Computed values

silver nickel cobalt oxide (AgNi2CoO6) (No. 12) by r2SCAN+U+rVV10 -> calculated energy gap 0.99 eV
Zr3Ag2Al intermetallic (No. 123), (110) surface plane by r2SCAN -> work function Φ 3.73 eV
titanium tungsten oxide (TiW2O6) (No. 14), (11-1) surface plane by r2SCAN -> r2SCAN molecular adsorption energy of CH4 -0.57 eV
bismuth aluminum oxide (Bi3AlO6) (No. 9) by r2SCANh -> magnetic moment 0.00 Bohr magnetons per atom
AgCuCdGeS4 (No. 82) by HSE06+D3 -> volume per atom 20.7 Å³/atom
KLiBaSrH6 (No. 216) by r2SCAN -> ion-clamped dielectric constant (r²SCAN) 3.68
tungsten platinum carbide (W2Pt2C) (No. 194), (10-10) surface plane, slab: large by r2SCAN -> fluorine adsorption energy calculated with the r²SCAN functional -1.85 eV
Ac2AsN (P21/m) by r2SCAN -> shear modulus μ 26 GPa, Young's modulus 69 GPa
SrCeO3 (Pnma) by PBEsol -> mass per unit volume 5.86 g/cm^3, formation energy ΔEcp relative to the most competing phases 28 meV atom⁻¹; vs expt.: density = 5.81 g/cm³ (orthorhombic perovskite, 298 K, theoretical density from lattice parameters, X-ray diffraction)
nickel platinum aluminum silicide (Ni2PtAl2Si) (No. 164) by r2SCAN -> magnetic moment 0.00 Bohr magnetons per atom
nickel tantalum vanadium oxide (Ni4Ta7VO24) (No. 1), (100) surface plane, slab: large by the study of adsorption in HSE06+D4 (starting from r2SCAN's structures) (remark: on one of two sides that nearly tie) -> HSE06-D4 adsorption energy of CO -0.72 eV
CuMgSe4O10 (No. 2) by r2SCAN+U+rVV10 -> formation energy -1.15 eV atom⁻¹